Calculated properties

## single-layer MoS2 nanosheet, one impact of a neutral 25 eV He atom, incident along the normal, on a line that passes 1.44 Å from S at the top and 1.89 Å from S at the top, slab at 0 K
r2SCAN molecular dynamics results
remark: one trajectory, not a mean
projectile–Mo distance of closest approach: 1.67 angstrom
projectile–S distance of closest approach: 1.52 angstrom
peak recoil kinetic energy of any single S atom in the slab: 0.26 eV
peak recoil kinetic energy of any single Mo atom in the slab: 0.07 eV